Q: What does mBEEF give for VWRhAu [Pmmm]?
A: The volume is 14.4 Å³/atom.

Q: What does DFT-PBEsol give for rhombohedral Cs4PI [R-3m, rhombohedral]?
A: The volume is 53.7 Å³/atom.

Q: What does DFT (r2SCAN) give for cubic MgSc2Al [Fm-3m, cubic]?
A: The volume is 20.8 Å³/atom.

Task: estimate the DFT (LDA) result for rhombohedral Sc3C2 [R-3c, rhombohedral].
Answer: volume 14.4 Å³/atom